Computed values

## the second intermediate in the aqueous cleavage of the Si-O bond of Si(OSiH3)2(OH)-OSiH3 (a cluster model of SiO2) by water (helped by ethylenediamine), 3 further explicit waters, etchant at 1 mol/L, associative path; at this point: adduct
B3LYP-D4/C-PCM results
interatomic distance r(Si-O) for the bond to the departing group: 1.773 Å

## the reaction Al(N(CH3)2)2(iPr-amd)* → Al(N(CH3)2)2* + iPr-amd* on Al-terminated θ-CuAl2(001), iPr-amd: N,N'-diisopropylacetamidinate
RPBE//rev-vdW-DF2 results
remark: the surface itself rearranges; a much lower path may exist; DFT didn't follow the whole path
Ea from the adsorbed reactant: 2.29 eV
energy of the activated complex relative to the reactant in the gas phase: 2.18 eV

## OH-terminated amorphous Ta2O5 (4.7 OH nm⁻²), reaction O-H* + MoOCl4 → O-MoCl4(OH)*, 1.27 nm² cell
optB88-vdW//r2SCAN+rVV10 results
remark: r2SCAN+rVV10 missed its lab check on barriers; includes a surface proton's move; one patch of a glass that a learned potential made; the slab has a lower form
activation barrier from the adsorbed state: 0.80 eV

## the reaction Rh(C2H4)2(Cp)* → Rh(cyclo[CCHCHCHCH])(C2H4)2* + H* on Rh(111) precovered with 5.1 O per nm², 1.57 nm² cell
harmonic transition-state theory on optB88-vdW//rev-vdW-DF2 results
remark: the same calculation in rev-vdW-DF2 missed its lab check on clean surfaces' barriers; may be too fast, as any rise to the separated fragments isn't counted
log10 of the forward rate constant in s⁻¹ at 200 °C: 8.7
log10 of the forward rate constant in s⁻¹ at 300 °C: 9.4
log10 of the forward rate constant in s⁻¹ at 400 °C: 9.8

## bare Si(100), with buckled dimers (p(2×2)), Al atom (bonded to H and 2 C, and to 3 Si of the surface) of intact adsorbed AlHMe2, coverage 0.85 per nm²
r2SCAN ΔSCF on r2SCAN+rVV10 geometries results
remark: not checked against measurements; at best metastable, as a reacted form is lower; less sure, as electrons probably drifted into a level that the hole pulls down
core-level Al 2p3/2 binding-energy shift (relative to Al bonded to H and 2 C in gaseous AlHMe2): -0.11 eV
final-state (screening) part of the Al 2p3/2 shift (relative to Al bonded to H and 2 C in gaseous AlHMe2): -3.03 eV

## gaseous In(NEtMe)2, name: bis(ethylmethylamido)indium
r2SCAN-D4//ωB97X-D3(BJ) results
remark: not checked against measurements; the ion is at best metastable
adiabatic ionization potential: 6.16 eV

## Sr_Hf–V_O pair at the 180° (010) DW in polar o-phase HfO2 (Pca2_1), with the tetragonal pattern kept and the polar layers in register, charge 0, defect at (0, 0, 0) and (0.25, -0.25, 0.25) of the non-polar parent's cell, 3-fold O site, one defect per 53 Å² of wall
r2SCAN+rVV10 results
remark: not checked against measurements; the defect partly reverses its neighbours; the defect changes its form as the wall passes; a layer can be half reversed, so the wall's places are only nominal
defect binding energy at the domain wall, where positive values favour binding: 0.656 eV

## HfF4 in the amorphous phase, reaction Hf* + F* + C2H6(g) → Hf(C2H5)* + HF(g) at a top Hf atom (originally bonded to 6 F), 1.39 nm² cell
HSE06-D3(BJ)//r2SCAN+rVV10 results
remark: not checked against measurements; one site of one small amorphous model
energy change on ligand uptake: 2.18 eV